Computed values

When a neutral Mg atom on Al's site in clean (11$\bar{2}$0) surface of AlN (1.07 nm² surface cell) is calculated with r2SCAN+rVV10 (remark: a state is metallic, and so sensitive to the k-mesh), the mean length of the Mg atom's bonds to the host (in the third atomic layer) is 2.05 Å.
We ran r2SCAN+rVV10 on a neutral Mg atom on Ga's site in clean GaP(110) (1.25 nm² cell) and found that its average Mg–host bond length in the topmost atomic layer is 2.47 Å, its average magnesium–host bond length (magnesium in the second atomic layer) is 2.52 Å, its mean Mg–host bond length d$_{avg}$ at a site in the third atomic layer is 2.47 Å, its average Mg bond length to host neighbours, 4th atomic layer is 2.46 Å and its average Mg–host bond length for Mg in the sixth atomic layer is 2.46 Å.